First-principles data

Q: What does r2SCAN+rVV10 give for a 4-layer stack of GaS in AbbA BccB CbbC AccA stacking (sites lettered from the bottom, anions in capitals) (remark: not checked against measurements)?
A: The mean electrostatic potential at layer 2's atoms minus layer 1's (from the bottom) is -4.1 mV, the electron transfer upward from layer 1 to layer 2 is 0.49 ×10¹² cm⁻², the mean electrostatic potential at layer 3's atoms minus layer 2's (from the bottom) is 0.0 mV, the electron transfer upward from layer 2 to layer 3 is 0.00 ×10¹² cm⁻², the mean electrostatic potential at layer 4's atoms minus layer 3's (from the bottom) is 4.1 mV and the electron transfer upward from layer 3 to layer 4 is -0.49 ×10¹² cm⁻².

Task: estimate the LDA result for a 3-layer stack of α-In2Se3 (fourfold side down) in AbBcA CaAbC BcCaB stacking (sites lettered from the bottom, anions in capitals) (remark: not checked against measurements; rough, as the gap is nearly or fully closed).
Answer: mean electrostatic potential at layer 2's atoms minus layer 1's (from the bottom) -694.1 mV and mean electrostatic potential at layer 3's atoms minus layer 2's (from the bottom) -648.0 mV